{"compound": "zinc-blende boron nitride", "system": "native B interstitial, charge 0, spin 1/2, about C2v symmetry, nucleus: B with 3 N at 1.54 to 1.57 Å and 1 B at 1.55 Å, 2.33 Å from the atom with the most spin, mean of 2 alike", "method": "HSE06", "remark": "in a test radical the isotropic part was over 25% off the all-electron value", "¹¹B isotropic HFCC [MHz]": 94.9, "¹¹B anisotropic hyperfine constant b (A∥ = a + 2b) [MHz]": 16.0}